Simulation summary

α-quartz GeO2 in P3_121, trigonal, Zn incorporated on the Ge sublattice (Zn_Ge) by HSE06 -> classical electron capture barrier for charge state -1 0.33 eV, E_em (radiative e⁻ capture, initial charge -1) 1.32 eV
2H-MoS2 in P6_3/mmc, hexagonal, Bi incorporated on the S sublattice (Bi_S) by HSE06 (remark: not checked against measurements) -> classical electron capture barrier for charge state 0 2.99 eV